ZnGa2S4 in R-3m, sheet, 1 layer by HSEsol => electron affinity 3.7 eV
CdSn₅S₆ in No. 6, Cd_Sn (q = 0) (site 3 of 5), supercell size: 24 atoms, reference: pure elements by PET-OMat-S (machine-learned potential) (remark: doubtful: it includes the strain energy of another functional's geometry) => defect formation energy 0.3 eV
SnGeSeTe in R3m, (11-20) surface, 8.4 Å film by LDA => theoretical smallest direct gap 0.754 eV
Hf3Ge2 in P4/mbm, (100) surface, 3.5 Å film by rVV10 (remark: doubtful: it includes the strain energy of another functional's geometry) => surface energy 2.2 J/m²